{"formula": "ordered Sb₂Se₁.₅S₁.₅", "sg": "Pmc2₁", "case": "Sn at the Sb position, 2b site (0.5, 0.42, 0.94), under growth conditions most favorable to the defect", "xc": "r2SCAN+rVV10 with HSE06 band edges", "remark": "further charges may be stable", "formation energy with the Fermi level at midgap [eV]": 0.35}
{"formula": "half-Heusler ErPtBi(100)", "case": "top layer a half-occupied layer of Pt, then ErBi", "xc": "r²SCAN", "outward relaxation of surface Pt atoms relative to the slab center [Å]": -0.52}
{"formula": "Gd₀.₂₅Dy₀.₇₅VO₃", "sg": "Pnma", "case": "random-alloy phase", "xc": "r2SCAN+U", "mean magnitude of ms(Gd) within atomic spheres, neglecting the 4f moments on Dy [μB]": 6.84, "mean magnitude of ms(V) within atomic spheres, neglecting the 4f moments on Dy [μB]": 1.51}
{"formula": "wollastonite (CaSiO3)", "sg": "P-1", "case": "C on O's site, site 2i at 0.27 0.32 0.28", "xc": "HSE06", "(1−/2−) defect level above the top of the valence band [eV]": 5.18, "(1−/2−) defect level below the bottom of the conduction band [eV]": 1.48}
{"formula": "quartz (SiO₂)", "sg": "P3₂21", "case": "defect pair of an O-site vacancy and S at the O position", "xc": "HSE06", "pair binding energy (EF at midgap, positive = bound) [eV]": 0.43, "pair binding energy (neutral pair from neutral constituents, positive = bound) [eV]": 0.43}
{"formula": "corundum-type Ga₂O₃(0001)", "case": "top layer Ga, then 3 O, from the bulk band edges", "xc": "HSE06", "ionization potential (IP) [eV]": 7.73}
{"formula": "monoclinic HfO₂", "sg": "P2₁/c", "case": "defect pair of S at the O position and In at the Hf position", "xc": "HSE06", "remark": "In_Hf–S_O(+7) may not be converged; a level of In_Hf–S_O may be missing", "total spin moment for q = +7 [μB]": 0}
{"formula": "ThNiIn(101̄0)", "sg": "P6̄2m", "case": "top layer a half-occupied layer of ThNiIn, then In", "xc": "r²SCAN", "work function Φ [eV]": 3.84}
{"formula": "m-ZrO₂", "case": "defect pair of La at the Zr position and F at the O position", "xc": "PBE0", "remark": "the host may rearrange around F_O–La_Zr(+2); the host may rearrange around La_Zr(+1)", "pair binding energy (F_O[1+] + La_Zr[1+] ⇌ (F_O–La_Zr)[2+], positive = bound) [eV]": 0.20}
{"formula": "CoNi₃Si₄(012)", "sg": "P2₁/m", "case": "top layer 4 Si, then CoNi₃", "xc": "r²SCAN", "work function Φ [eV]": 4.64}
{"formula": "rutile SnO₂", "case": "Br at the O position, under the most favorable growth conditions for the defect", "xc": "r2SCAN with HSE06 band edges", "remark": "further charges may be stable", "charge-state +1 formation energy (EF at the VB maximum) [eV]": 1.36, "charge-state 0 formation energy (EF at the VB maximum) [eV]": 4.17}
{"formula": "MgHg₂Te₃(331̄)", "sg": "Cc", "case": "top layer MgHg₂Te₃, then MgHg₂Te₃, from the bulk band edges", "xc": "r2SCAN+rVV10", "ionization potential (IP) [eV]": 5.40}
{"formula": "RbEr₂Cu₃S₅(001)", "sg": "Cmcm", "case": "top layer S, then Er and, on the other side, top layer RbCuS, then S", "xc": "r²SCAN", "average surface energy [J/m²]": 0.46, "average isotropic surface stress (positive = tensile) [N/m]": 0.3}
{"formula": "β-B₂O₃", "sg": "Cmc2₁", "case": "S at the O position, Wyck. 4a, frac. coords. 0 0.25 0.93", "xc": "DD-RSH-CAM", "(2−/4−) defect level above the top of the valence band [eV]": 10.15, "(2−/4−) defect level below the bottom of the conduction band [eV]": 2.81}
{"formula": "Mg2WO5", "sg": "Cmcm", "case": "(100) surface, ending in Mg2WO5 over Mg2WO5, from the bulk band edges", "xc": "HSE06", "conduction band minimum below the vacuum level [eV]": 3.98}
{"formula": "RhGa₃(111)", "sg": "P4₂/mnm", "case": "top layer Ga, then 2 Ga", "xc": "r²SCAN", "work function Φ [eV]": 4.29}
{"formula": "Zr6FeTe2", "sg": "P-62m", "case": "(10-10) surface, ending in Zr over Te", "xc": "r²SCAN", "tensile surface stress τ averaged over in-plane directions [N/m]": 0.0}
{"formula": "Gd₂WO₆(120)", "sg": "P2₁2₁2₁", "case": "top layer a half-occupied layer of O, then a half-occupied layer of O and O, from the bulk band edges", "xc": "r²SCAN", "ionization potential (IP) [eV]": 7.02}
{"formula": "scheelite-type CaZnF₄", "case": "F-site vacancy, under the most favorable growth conditions for the defect", "xc": "r2SCAN with HSE06 band edges", "formation energy with the Fermi level at midgap [eV]": -0.26}
{"formula": "corundum-type In₂S₃", "case": "self-localized electron", "xc": "r²SCAN", "remark": "no self-trapped carrier was found", "self-trapping energy [eV]": 0.00}
{"formula": "Cu₂NbSe₄", "sg": "P4̄2m", "xc": "r2SCAN+rVV10", "net magnetization [T]": 0.046, "degree of spin polarisation at the Fermi energy [%]": -21}
{"formula": "Ca₃InP₃", "sg": "Pnma", "case": "H in an interstitial position, under the most favorable growth conditions for the defect", "xc": "r2SCAN with HSE06 band edges", "charge-state +1 formation energy (EF at the VB maximum) [eV]": 0.22, "charge-state 0 formation energy (EF at the VB maximum) [eV]": 1.86, "charge-state -1 formation energy (EF at the VB maximum) [eV]": 2.46}
{"formula": "Hg2SeS", "sg": "I-42d", "case": "(001) surface, ending in half a plane of Hg over SeS", "xc": "r2SCAN+rVV10", "γ_surf [J/m²]": 0.28}
{"formula": "SrRhPt(011)", "sg": "Imma", "case": "top layer a half-occupied layer of Pt, then Sr", "xc": "r²SCAN", "work function Φ [eV]": 2.50}
{"formula": "Ba₁₀Al₃Ge₇(0001)", "sg": "P6₃/mcm", "case": "top layer a half-occupied layer of Ba, then 3 Ba", "xc": "r²SCAN", "work function Φ [eV]": 1.83}
{"formula": "La₄Ge₃(100)", "sg": "I4̄3d", "case": "top layer Ge, then 2 La", "xc": "r²SCAN", "work function Φ [eV]": 3.63}
{"formula": "IrAs₂.₂₅P₀.₇₅", "sg": "Im3̄", "case": "random-alloy phase", "xc": "HSE06", "conduction band edge near k = (0.28, 0, 0) relative to the VBM [eV]": 0.81, "H-point conduction-band edge measured from the valence-band top [eV]": 1.23}
{"formula": "Sc₂Si₉B₃₆C(110)", "sg": "Cm", "case": "top layer SiB₂, then 2 B, from the bulk band edges", "xc": "HSE06", "ionization potential (IP) [eV]": 5.90}
{"formula": "Ti₃VS₈", "sg": "R3̄m", "xc": "r2SCAN+rVV10", "computed monolayer band gap [eV]": 0.00}
{"formula": "Ge₃O₄", "sg": "P4₂/mbc", "case": "O-site vacancy, 8g (0.33, 0.83, 0.25)", "xc": "r2SCAN with HSE06 band edges", "remark": "further charges may be stable", "(2+/1+) defect level above the top of the valence band [eV]": 0.61, "(2+/1+) defect level below the bottom of the conduction band [eV]": 2.56, "(1+/0) defect level above the top of the valence band [eV]": 1.11, "(1+/0) defect level below the bottom of the conduction band [eV]": 2.07, "(0/1−) defect level above the top of the valence band [eV]": 2.15, "(0/1−) defect level below the bottom of the conduction band [eV]": 1.03}
{"formula": "famatinite Cu₃SbS₄", "sg": "I4̄2m", "case": "dilute F at the S position", "xc": "r²SCAN", "solution energy E_sol at solute saturation [eV]": 1.00, "volume change ΔV [Å³ per solute atom]": -8.9}
{"formula": "CsTmZnTe₃", "sg": "Cmcm", "case": "Cs-site vacancy", "xc": "HSE06", "remark": "4f levels left out", "(0/1−) defect level above the top of the valence band [eV]": 0.05, "(0/1−) defect level below the bottom of the conduction band [eV]": 2.04}